DFT results

Calculations on K2AlInTe4 (I-42m) with r²SCAN yield a me* of 0.36 m_e.
With GGA-PBEsol, we obtain for ScAlN2 (C2/m) a formation energy from the elements of -1.65 eV atom⁻¹.
With GGA-PBEsol, we obtain for GaPO2Se2 (P1) a bulk modulus K of 23 GPa.
With WC, we obtain for Cd2HgSSe2 (P3m1) a calculated bandgap of 0.00 eV.